Simulation summary

SiO2 (amorphous, 4.1 surface F per nm²), surface Si atom (bonded to F and 3 O; 1.6 Å below the surface's top heavy atom; one of 4 alike) / r2SCAN+rVV10 (remark: one small patch, and a learned potential made the glass; the surface is metastable, as it has a lower form) / bond distance R(Si–F): 1.57 Å / smallest bonded Si–O distance: 1.61 Å / max. Si-O bond distance: 1.63 Å